We ran PBE0@PBE on the (010) surface of GaAl3As3Sb in Cm (6.1 Å film) (remark: doubtful: the step to a band edge, which was taken from another method's bands, may not hold here) and found that its computed band gap E$_{g}$ is 1.33 eV. We ran DFT-PBEsol on the (11-20) surface of GeSi$_{2}$C$_{2}$Sn in P3m1, trigonal (7.0 Å slab) and found that its ionisation energy is 4.43 eV. When the (110) surface of AlAs (aluminum arsenide) (10.0 Å slab) is calculated with DFT-PBEsol, the surface formation energy is 0.82 J/m^2. We ran DFT-PBEsol on neutral C in an interstitial position in ZrSi2-type HfSi$_{2}$ (supercell of 30 atoms) and found that its largest displacement magnitude among host-lattice atoms is 0.268 Å. When the (100) surface of MgHg$_{2}$Te$_{3}$ (magnesium mercury telluride) in I-4m2, tetragonal (4.6 Å slab) is calculated with DFT-r2SCAN, the E$_{vac}$ − E$_{CBM}$ is 3.74 eV. When the (001) surface of altaite (PbTe) (16.1 Å slab) is calculated with PW91 (remark: doubtful: it includes the strain energy of another functional's geometry), the surface formation energy is 0.23 J/m^2. When AlGa$_{2}$Sb$_{2}$As in Cm, monoclinic is calculated with HSE06@PBE, the computed band gap E$_{g}$ is 0.71 eV. We ran DFT (LDA) on Mg2PtSi in P63/mmc and found that its a-axis lattice constant is 4.245 Å and its lattice parameter c is 8.397 Å. Measurements on it find a = 4.254, c = 8.542 Å (ordered Na3As type).